At the PBEsol+D3 level, tetragonal AgPS2 in P4mm (remark: without LO-TO splitting) shows a highest-frequency Γ mode without LO–TO splitting of 488 1/cm.

According to r2SCAN, PtPd5As in P4/mmm has a volume of 16 Å³/atom.